First-principles data

Calculations on a Zn atom (with a share of the trapped electrons; neighbours O at 1.97, 2.06 and 2.09 Å; nearest metal In at 2.58 Å; 2.43 Å from the defect) at interstitial H (charge -1; as a hydroxyl; nearest metals Zn at 2.4 Å, Zn at 2.5 Å, Zn at 2.7 Å, In at 3.2 Å and Ga at 3.3 Å) in amorphous InGaZnO4 of low density (5.53 g/cm³) with DFT-r2SCAN (remark: such values missed their lab check; a learned potential made the glass; it may ionize in a larger cell; metals trap two of the electrons, and in HSE06 such forms are almost never as stable as charge +1; includes a lasting rearrangement of the glass) yield a quadrupole coupling C_Q of ⁶⁷Zn of 19.4 MHz and a field-gradient asymmetry η of 0.52.